formula	space group	system	method	remark	result
HZO (HfZrO4)	Pc	interstitial hydrogen (H_i), polar orthorhombic phase, Hf and Zr in alternate (001) planes, charge -1, C1 symmetry	HSE06 at r2SCAN's lattice	-	bond length H-Zr (at the defect, 96-site cell, one k-point) 1.949 Å
gas-phase reaction TaCl4(NHiPr) → TaCl4 + NHiPr	-	-	a collision-limit estimate on ωB97M(2)//PBE0-D3(BJ)	not checked against measurements	log10 of an upper bound on the high-pressure rate constant in s⁻¹ (200 °C) -18.7; log10 of an upper bound on the high-pressure rate constant in s⁻¹ (300 °C) -12.0; log10 of an upper bound on the high-pressure rate constant in s⁻¹ (400 °C) -7.2